Computed values

At the r²SCAN level, Bi2In2S3O3 (space group P1) shows a mean distance from S to its 4 nearest neighbours of 2.736 Å.
According to r²SCAN, CdZn3Be2SeS3Te2 (space group #1) has a mean distance from S to its 4 nearest neighbours of 2.333 Å.
According to r²SCAN, Mg5SeS2Te2 (space group #44) has a mean distance from S to its 4 nearest neighbours of 2.488 Å.
At the r²SCAN level, Zn3BeSeTe2S (space group #25) shows a mean distance from S to its 4 nearest neighbours of 2.371 Å.
At the r²SCAN level, Mg2TeS (space group Pm) shows a mean distance from S to its 4 nearest neighbours of 2.486 Å and a mean distance from Te to its 4 nearest neighbours of 2.773 Å.
According to r²SCAN, CdCu2GeSeS3 (space group #1) has a mean distance from S to its 4 nearest neighbours of 2.350 Å.
According to HSE06, LaPbS2Cl (space group P21/m) has a mean distance from S to its 4 nearest neighbours of 2.840 Å.
According to r²SCAN, MgCd3S3Se (space group Pm) has a mean distance from S to its 4 nearest neighbours of 2.526 Å.